| formula | space group | system | method | result |
|---|---|---|---|---|
| rhombohedral MgZnSn2O6 | R3 | - | mBJ | electron band mass 0.35 m0 |
| tetragonal Li2Ag3 | I4/mmm | +1.6% biaxial strain in the (001) plane | MACE-MPA-0 (machine-learned potential) | mean atomic volume 16.8 Å3/atom |